Within r2SCAN, Pt migration by the interstitial mechanism in GeO2 (space group P3121) (α-quartz, charge +2) is found to have a migration energy along [0 0 1] of 1.05 eV and an upper limit on E_mig for 3D diffusion of 1.80 eV.
Within HSE06, a Mo-on-Zr substitution (Mo_Zr) in t-O2Zr is found to have an ε(+1/+2) − Ev of 2.73 eV, an Ec − ε(+1/+2) of 2.98 eV, an ε(0/+1) − Ev of 3.01 eV, an Ec − ε(0/+1) of 2.70 eV, an ε(−1/0) − Ev of 4.87 eV and an Ec − ε(−1/0) of 0.85 eV.
V2CP MAX phase (space group P63/mmc) was studied in r2SCAN, where its formation energy per atom equals -0.78 eV atom⁻¹.
the zirconium cobalt arsenide ZrCoAs (space group Pnma) was studied in r2SCAN, where its average volume per atom equals 15.1 Å³ per atom.